First-principles data

O2 adsorbate on Rh(111) with a preadsorbed Me-amd density of 2.5 nm⁻², 1.57 nm² cell, Me-amd: N,N'-dimethylacetamidinate / RPBE//rev-vdW-DF2 (remark: the same calculation in rev-vdW-DF2 missed its lab check on clean surfaces) / E_ads (negative if bound) -1.08 eV